LiYCu2P2 (#164)
functional: DFT-PBEsol
phonon-limited resistivity at 300 K: 27.8 μΩ cm

YbCu2Al2 (#139)
functional: DFT-r2SCAN
phonon-limited resistivity at 300 K: 8.9 μΩ cm

Zr3Ti3NiTe2 (P-62m)
functional: DFT-PBEsol
phonon-limited resistivity at 300 K: 64.2 μΩ cm

CaPdCd (P-62m)
functional: DFT-PBEsol
phonon-limited resistivity at 300 K: 10.4 μΩ cm